Crystal & Symmetry & Case & Functional & Remark & Result \\
\hline
amorphous SiO₂ with a surface OH density of 4.1 nm⁻² & - & surface Si atom (bonded to 3 O, and to N of the adsorbate; 1.7 Å below the adsorbate-free surface's top heavy atom) beside the adsorbed product of the step OH* + aniline → NHPh* + H2O, coverage = 0.69/nm2 & r2SCAN on r2SCAN+rVV10 geometries & one small patch, and a learned potential made the glass; the surface is metastable, as it has a lower form; the product may have lower forms & Bader charge on Si in the ground state 3.20 e; Bader charge on Si in the core-hole state, including the charge of the hole 3.40 e \\
InGaZnO4 & P2/m & interstitial F, with its cations ordered, net spin 3 μB at charge +2 and 2 μB at charge +1, in a metastable form at charge +1 & HISS & the same atoms are lower as another defect; such values missed their lab check & E_em for electron capture at q = +2 (vertical, if radiative) 1.93 eV; vertical optical transition energy for hole ionization at q = +2 2.11 eV \\
single titanium adatom at an A-type step, with its square microfacet, on Ru(0001) & - & - & DFT-PBEsol & - & adatom energy at the step bottom relative to the terrace -1.010 eV \\